## CaFeO2 (P4/mmm)
DFT-PBEsol results
near-Fermi-level density of states (DOS, window half-width ≈ 0.2 eV): 0.453 states/eV per atom
average v_F: 3.599 10⁵ m/s
spin polarization near the Fermi level: -62.17 %
highest spin magnetic moment among all atomic sites: 2.843 μB

## MoTiSe₄, two-dimensional structure
DFT (r2SCAN) results
near-Fermi-level density of states (DOS, window half-width ≈ 0.2 eV): 0.523 states/eV per atom

## TaVO₄ (Cmmm, #65)
DFT-PBE results
near-Fermi-level density of states (DOS, window half-width ≈ 0.2 eV): 0.517 states/eV per atom
spin polarization near the Fermi level: 94.59 %
highest spin magnetic moment among all atomic sites: 1.755 μB

## MgIn₃ (Cmmm, #65)
DFT-PBEsol results
remark: doubtful: the k-mesh, or the interpolation on it, may be too coarse
near-Fermi-level density of states (DOS, window half-width ≈ 0.2 eV): 0.410 states/eV per atom
average v_F: 10.03 10⁵ m/s

## silver (Ag) (R-3m, #166), +3% [1-100] uniaxial strain, lateral dimensions fixed
DFT (r2SCAN) results
near-Fermi-level density of states (DOS, window half-width ≈ 0.2 eV): 0.270 states/eV per atom
average v_F: 13.95 10⁵ m/s
σ_uniaxial (tensile > 0): 3.759 GPa

## TaNbC (P3m1, #156), uniaxially strained by +1% along [1-100]
DFT-PBEsol results
near-Fermi-level density of states (DOS, window half-width ≈ 0.2 eV): 0.312 states/eV per atom
average v_F: 3.161 10⁵ m/s
ΔE vs. the undeformed cell: 1.453 meV per atom
σ_uniaxial (tensile > 0): 3.545 GPa

## LaY (P-6m2, #187)
DFT-PBE results
near-Fermi-level density of states (DOS, window half-width ≈ 0.2 eV): 1.833 states/eV per atom
average v_F: 2.742 10⁵ m/s

## TaAl (P-6m2, #187)
PW91 results
near-Fermi-level density of states (DOS, window half-width ≈ 0.2 eV): 0.503 states/eV per atom
average v_F: 5.774 10⁵ m/s

## tetragonal dimolybdenum boride, +2% equibiaxial strain in (001), other strain components zero
WC results
near-Fermi-level density of states (DOS, window half-width ≈ 0.2 eV): 0.772 states/eV per atom

## niobium phosphide (NbP) (P-6m2, #187), under biaxial strain of +1.5% in the (0001) plane
DFT-PBEsol results
near-Fermi-level density of states (DOS, window half-width ≈ 0.2 eV): 0.291 states/eV per atom
average v_F: 3.298 10⁵ m/s
ΔE vs. the undeformed cell: 5.953 meV per atom
average in-plane normal stress (+ tensile, − compressive): 4.040 GPa

## Pd₅CoSi₂Ge (Amm2, #38), uniaxially strained by -2% along [100]
DFT (LDA) results
near-Fermi-level density of states (DOS, window half-width ≈ 0.2 eV): 0.446 states/eV per atom

## B₄N₃P (Pmm2, #25), uniaxially strained by +3.6% along [010]
PBE+D3(BJ) results
near-Fermi-level density of states (DOS, window half-width ≈ 0.2 eV): 0.015 states/eV per atom

## TiSi2 (I4/mmm)
DFT (LDA) results
near-Fermi-level density of states (DOS, window half-width ≈ 0.2 eV): 0.779 states/eV per atom
average v_F: 4.259 10⁵ m/s

## TiGe (P6₃/mmc, #194), P63/mmc before relaxation
WC results
near-Fermi-level density of states (DOS, window half-width ≈ 0.2 eV): 0.262 states/eV per atom
average v_F: 3.351 10⁵ m/s

## LiGeSi (R3m, #160)
TPSS results
near-Fermi-level density of states (DOS, window half-width ≈ 0.2 eV): 0.285 states/eV per atom
average v_F: 7.634 10⁵ m/s

## Zr₂Rh₄AlPb (R-3m, #166)
DFT (LDA) results
near-Fermi-level density of states (DOS, window half-width ≈ 0.2 eV): 0.617 states/eV per atom